We ran HSE06 on IrTlCs2Br6 (P-3m1) and found that its computed least direct gap is 2.95 eV and its computed band gap with spin-orbit coupling is 2.74 eV.